DFT results

TiAs2 (Pnnm), (010) surface, 9.8 Å film by DFT (LDA) → electron work function 4.8 eV
C54 titanium disilicide (Fddd), (001)-oriented surface, 10.6 Å thick layer by DFT (PBEsol) → electron work function 3.8 eV; vs observed: TiSi2 (Fddd): work function = 3.95 eV
orthorhombic NiPdSi2 (Pmc2_1), (010)-oriented surface, 5.8 Å thick layer by DFT (PBEsol) → electron work function 4.4 eV
fluorite-type platinum dialuminide (Fm-3m), (110)-oriented surface, 12.6 Å thick layer by DFT (r2SCAN) → electron work function 4.6 eV
monoclinic Sn2Hf2Se3S5 (Cm), 2D form, 2-layer slab by PBE+D3(BJ) (remark: doubtful) → electron work function 6.2 eV
tetragonal InNi2La2 (P4/mbm), (101)-oriented surface, 5.2 Å thick layer by DFT (PBE) → electron work function 2.6 eV
orthorhombic W3Ta (Cmmm), (010)-oriented surface, 6.8 Å thick layer by DFT (PBEsol) → electron work function 4.9 eV
tetragonal Zn2CuAg (P4/mmm), (110)-oriented surface, 8.5 Å thick layer by DFT (LDA) → electron work function 4.9 eV
NiCo2Ir, (100) thin film, film thickness ca. 10 Å, Miller indices {100} referred to the underlying tetragonal lattice by DFT (r2SCAN) → electron work function 4.7 eV
rhombohedral Al3Co3Ti2 (R3m), (11-20)-oriented surface, 5.5 Å thick layer by DFT (r2SCAN) (remark: doubtful) → electron work function 3.9 eV
monoclinic Ni2Pt (P2/m), (001)-oriented surface, 18.8 Å thick layer by DFT (PBEsol) → electron work function 5.4 eV
tetragonal niobium phosphide (I4_1md), (110)-oriented surface, 3.5 Å thick layer by DFT (LDA) → electron work function 4.5 eV